## C8H2O3Br2 (P-1)
r2SCAN+rVV10 results
calculated band gap: 2.60 eV

## TlSnGe2Br8 (P-1)
r2SCAN+rVV10 results
calculated band gap: 0.00 eV

## PbSn2GeTe4 (P2/m)
HSE06 results
calculated band gap: 0.28 eV

## Cu2MgBr4 (I-42m)
HSE06 results
calculated band gap: 3.18 eV

## CuH2P2O7 (C2/c)
r2SCAN+rVV10 results
calculated band gap: 2.11 eV

## NaCo2F6 (C2/m)
HSE06 results
calculated band gap: 0.43 eV

## NiRu2Pt (Pmm2)
HSE06 results
calculated band gap: 0.00 eV

## Tl2CeBr2Cl4 (C2/m)
r2SCAN+rVV10 results
calculated band gap: 1.43 eV

## TlBa2DyS5 (Cmc2_1)
HSE06 results
remark: 4f levels left out
calculated band gap: 1.69 eV

## LiSr2CeSe4 (P2/m)
HSE06 results
calculated band gap: 2.24 eV

## Ca2SmTaO6 (Pc)
HSE06 results
remark: 4f levels left out
calculated band gap: 6.06 eV

## YCuAuGe2 (I-4m2)
r2SCAN results
calculated band gap: 0.00 eV

## SrCu2O3 (Cmmm)
HSE06 results
calculated band gap: 2.95 eV

## Na2CoP2O7 (P42/mnm)
HSE06 results
calculated band gap: 5.14 eV

## Nb4OTe9I4 (C2/c)
r2SCAN+rVV10 results
calculated band gap: 0.40 eV

## YAsO3 (R3m)
HSE06 results
calculated band gap: 5.55 eV

## Ru2I5Cl (Amm2)
r2SCAN+rVV10 results
calculated band gap: 0.00 eV

## C8H8CuN10O4 (P2_1/c)
HSE06 results
calculated band gap: 3.50 eV

## Sr5RhCl5 (C2/m)
HSE06 results
calculated band gap: 0.40 eV

## Y5NpN6 (C2/m)
HSE06 results
calculated band gap: 0.00 eV

## SnAt2 (P6_3mc)
HSE06 results
calculated band gap: 1.51 eV

## K3Ca2US6 (C2/m)
HSE06 results
calculated band gap: 2.97 eV

## Gd3TaO7 (P-1)
HSE06 results
calculated band gap: 5.06 eV

## Rb2Cd5As4 (Cmcm)
HSE06 results
calculated band gap: 0.40 eV